First-principles data

CdBiP [C2] was studied in HSE06 with spin-orbit coupling, where its HSE06 band gap reduction due to spin-orbit coupling equals 0.00 eV.
Within HSE06 with spin-orbit coupling, sodium silver arsenide (NaAgAs) [Imm2] is found to have a HSE06 band gap reduction due to spin-orbit coupling of 0.00 eV.